DFT results

Compound  System  Functional  Remark  Result
amorphous InGaZnO4  O atom (bonded to 3 In and 1 Zn; 3.98 Å from the defect) at interstitial H (charge +1; as a hydroxyl; nearest metals In at 2.6 Å, In at 2.7 Å, Ga at 3.0 Å, Ga at 3.0 Å and Zn at 3.4 Å)  HSE06 on r2SCAN geometries  such values missed their lab check; a learned potential made the glass  ¹⁷O quadrupolar coupling constant C_Q -2.35 MHz
amorphous oxide with a metal composition of In:Ga:Zn = 1:2:1  O atom (bonded to 1 Ga and 3 Zn; 3.64 Å from the defect) at an O vacancy holding two H (charge +2; as one H on metal and a hydroxyl; the missing O was bonded to 1 In, 2 Ga and 1 Zn; nearest metals Zn at 1.8 Å, In at 2.0 Å, Ga at 2.4 Å, Ga at 2.8 Å and Ga at 3.2 Å)  r2SCAN  such values missed their lab check; a learned potential made the glass; includes a lasting rearrangement of the glass; the sign means little, as η is near 1  ¹⁷O quadrupolar coupling constant C_Q -1.76 MHz; asymmetry parameter η of the electric field gradient tensor 0.90
amorphous oxide with a metal composition of In:Ga:Zn = 4:1:1  O atom (bonded to 2 In, 1 Ga and 1 Zn; to 3 In and 1 Zn without the defect; 1.82 Å from the defect) at an O vacancy (charge +2; the missing O was bonded to 3 In and 1 Ga; nearest metals Ga at 2.1 Å, In at 2.5 Å, In at 2.5 Å, In at 2.6 Å and Zn at 2.8 Å)  HSE06 on r2SCAN geometries  such values missed their lab check; a learned potential made the glass  ¹⁷O quadrupolar coupling constant C_Q -2.08 MHz
amorphous oxide with a metal composition of In:Ga:Zn = 4:2:3  O atom (bonded to 1 In, 1 Ga and 1 Zn; 2.78 Å from the defect) at an O vacancy (charge +2; the missing O was bonded to 2 In and 2 Ga; nearest metals Ga at 2.3 Å, In at 2.3 Å, Ga at 2.6 Å, In at 2.6 Å and In at 3.4 Å)  HSE06 on r2SCAN geometries  such values missed their lab check; a learned potential made the glass  ¹⁷O quadrupolar coupling constant C_Q 2.76 MHz